Calculated properties

rhombohedral BiSbSeTe2 (space group R3m, rhombohedral) was studied in RPBE+D3, where its calculated lowest direct bandgap equals 0.478 eV. orthorhombic HfIn2N3 (space group Immm, orthorhombic) was studied in PBEsol (remark: doubtful), where its E_f equals -0.4 eV atom⁻¹. Within HSE06@PBE, tetragonal HfZrO4 (space group I41/a, tetragonal) is found to have a calculated largest energy gap near the Fermi level of 6.296 eV and a calculated occupied-unoccupied gap of 6.296 eV. Tin replacing aluminum (Sn_Al) in trigonal Ga2AlAs2Sb (space group P3m1, trigonal) (substituted fraction x = 1/4) was studied in PBEsol, where its substitution energy E_sub equals 1.1 eV. Within SevenNet-l3i5 (machine-learned potential), Co4SiGe3 (space group Cm) is found to have a bulk modulus B_0 of 156 GPa. Within LDA, the (110) surface of Na2Mg2SbAs (space group Pmma) (4.5 Å film) is found to have an IP of 3.9 eV. Within LDA, a neutral oxygen monovacancy (V_O) in anti-CdI2-type Ag2O (27-atom simulation cell, O-rich chemical potentials) is found to have a ΔE_f of 0.1 eV. Within LDA, monoclinic Fe6CoNiB8 (space group C2, monoclinic) (remark: doubtful: it includes the strain energy of another functional's geometry) is found to have an E_f of -0.4 eV atom⁻¹.